Computed values

r2SCAN+rVV10 with HSE06 band edges gives the interface between TiAl (101) and WO3 (010) (monoclinic tungsten trioxide type) a Schottky barrier height for electrons of -0.12 eV.
r2SCAN+rVV10 with HSE06 band edges gives NbRuSb (110) on top of HfSe3 (001) a VBO (NbRuSb − HfSe3) of 0.49 eV and a CBO (NbRuSb − HfSe3) of 0.66 eV.
r²SCAN predicts that Mo on SiGe(110) has an interface energy E_int of 0.92 J m⁻².
r2SCAN+rVV10 predicts that the interface between Al (111) and Hf-terminated SrHfO3 (010) (orthorhombic perovskite type) (remark: this method failed its lab check) has a separation work of 1.11 J m⁻², an adhesion energy W_ad (capped at twice the metal's surface energy) of 1.11 J m⁻² and an angle of contact of 86 °.
r2SCAN with HSE06's opening predicts that amorphous SiO2/largely crystalline HfO2 with an oxide layer of 50% Gd and 50% Ti (remark: a learned potential made the glass; 4f levels left out) has a theoretical slab bandgap of 4.276 eV.
r2SCAN with hybrid band edges gives the interface between amorphous Ta0.7La0.3O1.6N0.4 and 4H-SiC (remark: a learned potential made the glass; this method failed a lab check: barrier for electrons) a conduction band offset (Ta0.7La0.3O1.6N0.4 minus 4H-SiC) of -0.02 eV.
r2SCAN+rVV10 predicts that a film of hexagonal C (0001) on LiTl (111) has an ideal work of separation (W_sep) of 0.40 J m⁻², a shortest distance across the interface of 2.59 Å and a contact potential of 0.97 eV.
r²SCAN predicts that Al in place of Si at the interface of Ti5Si3(0001) on Si(111) (1.95×10¹⁴ per cm²) (remark: another sort of site lies lower; the contact is strongly strained; an idealized interface; this method failed its lab check) has a ΔE vs. main interface site (Si site, Si interior) of 1.24 eV, an E(Si site, 6th atomic layer of Si) − E(main interface site) of 1.16 eV, a dopant energy on the Si lattice site in the third Si atomic layer from the interface, relative to the primary interface site of 0.69 eV, an energy at the substitutional site in the second Si atomic layer relative to the main interface site of 0.00 eV, a site energy w.r.t. the main interface site (substitutional, 1st Si atomic layer) of 0.04 eV and an energy at the Ti site in bulk Ti5Si3 relative to the main interface site of 0.32 eV.